Simulation summary

Formula & Symmetry & Case & lab value & Method & Remark & Result \\
\hline
double perovskite Sr$_{2}$NiUO$_{6}$(010) & - & half a plane of O termination above half a plane of O and Sr, from the bulk band edges & - & r2SCAN+U & - & ionization potential 6.0 eV \\
wurtzite GaN & P63mc & C on N's site & GaN (P63mc): defect level above the valence band 0.29 eV (film, for C, donor level of C on N site, p-type Mg-doped, DLTS), defect level above the valence band 0.29 eV (film, for C, donor level of C on N site, p-type, DLTS), defect level below the conduction band 3.28 eV (for C, acceptor, C on N site related, n-type GaN, DLOS); GaN (wurtzite, P63mc): defect level above the valence band 0.9 eV (for C, deep acceptor) & HSE & - & transition level above valence band (+1/0) 0.24 eV; transition level below conduction band (+1/0) 2.96 eV; transition level above valence band (0/-1) 0.85 eV; transition level below conduction band (0/-1) 2.35 eV \\
LaCuHf2N4 & Cmcm & V on Hf's site & - & r2SCAN with HSE06 band edges & - & unpaired electrons (charge +1) 0.00; unpaired electrons (charge 0) 1 \\
Sr2EuI6 & C2/m & - & - & HSE & - & calculated layer band gap 3.51 eV \\
Sr4Bi2O & I4/mmm & Sr migration by the vacancy mechanism, charge: 2, path: the easiest & - & HSE06 on a learned potential's paths & - & migration barrier 0.83 eV \\
alpha-quartz SiO$_{2}$ & P3$_{2}$21, trigonal & F–Al complex (F$_{\mathrm{O}}$–Al$_{\mathrm{Si}}$) & - & r²SCAN & - & binding energy (positive if they attract) (Al_Si(0) + F_O(+1) → Al_Si–F_O(+1)) 1.10 eV; binding energy (positive if they attract) (Al_Si(-1) + F_O(+1) → Al_Si–F_O(0)) 2.14 eV; binding energy (positive if they attract) (Al_Si(-1) + F_O(-1) → Al_Si–F_O(-2)) -0.93 eV \\
CoPdSb2 & P-3m1 & (0001) surface, ending in half a plane of Pd over Sb & - & r²SCAN & - & surface energy 1.2 J/m² \\
Bi$_{2}$O$_{2}$Se & C2/c, monoclinic & Bi-site Sn (Sn$_{\mathrm{Bi}}$) & - & r2SCAN+rVV10 with HSE06 band edges & - & emission width at 300 K (hole capture at charge -1) 0.39 eV \\
baddeleyite (ZrO$_{2}$) & - & Mg–Al complex (Mg$_{\mathrm{Zr}}$–Al$_{\mathrm{Zr}}$) & - & r²SCAN & the host may rearrange around Al_Zr–Mg_Zr(-1) & binding energy (positive if they attract) (Al_Zr(-1) + Mg_Zr(0) → Al_Zr–Mg_Zr(-1)) 1.05 eV \\
Ca$_{3}$TeO$_{6}$ & P2$_{1}$/c, monoclinic & O vacancy (V$_{\mathrm{O}}$), 4e site (0.17, 0.18, 0.45) & - & DD-RSH-CAM & further charges may be stable & transition level above valence band (+2/0) 3.81 eV; transition level below conduction band (+2/0) 3.47 eV \\
Ca4O(PO4)2 & P21 & (100) surface, ending in Ca (out of CaO) over Ca, O (out of CaO), 2 O and O, from the bulk band edges & - & r²SCAN & - & electron affinity -0.2 eV \\
ErPdZn(10$\bar{1}$0) & P$\bar{6}$2m, hexagonal & Er termination above Pd & - & r²SCAN & - & work function 3.3 eV \\
Zn3Mo2O9 & P21/m & Al on Zn's site, site 2a at 0 0 0 & - & r2SCAN with HSE06 band edges & further charges may be stable & transition level above valence band (+1/0) 3.15 eV; transition level below conduction band (+1/0) 1.34 eV \\
HoAsO4 & I41/amd & As vacancy & - & r2SCAN with HSE06 band edges & - & zero phonon line (hole capture at charge 0) 3.13 eV; relaxation energy (hole capture at charge 0) 2.14 eV; emission peak if radiative (hole capture at charge 0) 0.99 eV; emission width at 300 K (hole capture at charge 0) 0.85 eV \\
Pb$_{2}$HCl$_{5}$ & Cmcm, orthorhombic & - & - & r2SCAN+rVV10 & - & nearest neighbours (H–Cl) 1.55 Å; nearest neighbours (Pb–Cl) 2.73 Å \\
monoclinic RbTaO$_{3}$ & - & Rb vacancy (V$_{\mathrm{Rb}}$), Wyckoff position 4g (0, 0.23, 0), chemical potential limit giving the lowest defect formation energy & - & r2SCAN with HSE06 band edges & - & formation energy with Fermi level at valence band top (charge +2) -0.15 eV; formation energy with Fermi level at valence band top (charge -1) 2.79 eV \\
wolframite-type GaTaO4 & P2/c & V on Ta's site & - & r2SCAN with HSE06 band edges & further charges may be stable & emission width at 300 K (hole capture at charge -1) 0.62 eV \\
Cu$_{2}$CdGeSe$_{3}$S(010) & Cm, monoclinic & CuSe termination above CuSe, from the bulk band edges & - & HSE & - & electron affinity 5.1 eV \\
mullite-type LaMn$_{2}$O$_{5}$(100) & - & LaO$_{2}$ termination above MnO$_{2}$, from the bulk band edges & - & HSE & - & electron affinity 2.8 eV \\
SmNiO3 & Pnma & (010) surface, ending in SmO over O & - & r²SCAN & - & work function 3.0 eV \\
Sr$_{2}$H$_{3}$I(0001) & P$\bar{3}$m1, trigonal & half a plane of I termination above Sr, from the bulk band edges & - & r²SCAN & - & ionization potential 5.0 eV \\
CuAu-I ordered In$_{0.5}$Ga$_{0.5}$As & - & Sn–C complex (Sn$_{\mathrm{In}}$–C$_{\mathrm{As}}$), atomically ordered alloy & - & HSE & - & binding energy (positive if they attract) (Fermi level at the valence band's top) 0.31 eV; binding energy (positive if they attract) (Fermi level at mid-gap) 0.31 eV; binding energy (positive if they attract) (Fermi level at the conduction band's bottom) 0.31 eV; binding energy (positive if they attract) (between neutral defects) 0.94 eV \\
CsTeSe$_{3}$ & P2$_{1}$/c, monoclinic & Cs vacancy (V$_{\mathrm{Cs}}$) & - & HSE & - & transition level above valence band (0/-1) 0.03 eV; transition level below conduction band (0/-1) 1.28 eV \\
TmCr$_{4}$Al$_{8}$(101) & I4/mmm, tetragonal & half a plane of Al termination above Al and Cr$_{2}$Al$_{2}$ & - & r²SCAN & - & work function 4.4 eV \\